Calculated properties

Calculations on the (001) surface plane of Fe1 Ni2 (space group P2/m) (18.1 Å film) with optB88-vdW yield a work function of 4.90 eV.
Calculations on LaNi2Ge2 (space group I4/mmm) with PBEsol yield a cell volume per atom of 16.9 Å³/atom.
Calculations on the (100) surface plane of Al1 As2 Ga2 Sb1 (space group I$\bar{4}$m2) (8.2 Å film) with r2SCAN+D3(BJ) yield an ionization potential (IP) of 5.02 eV.
Calculations on Co1 Sb2 Te4 (space group R$\bar{3}$m) with rev-vdW-DF2 yield a calculated electronic band gap of 0.00 eV.